First-principles data

Mn₃FeAl₄ [P4/mmm] by r²SCAN → maximum local magnetic moment 3.15 μB, saturation magnetic polarisation Js 0.06 T, absolute DOS spin polarization at EF 18 %, E(lowest non-FM order) − E(FM) -39 meV per magnetic atom
Ca₂MgTeO₆ [C2/m] by r²SCAN → bulk modulus K 139 GPa